ZrTa2O6 in P42/mnm was studied in hybrid DFT (HSE06), where its E_f equals -2.92 eV/atom.
In experiments on Sb2O5 (C2/c), the formation enthalpy is -971.9 kJ/mol (298 K). Within DFT (r2SCAN), Sb2O5 in C2/c is found to have an E_f of -1.42 eV/atom.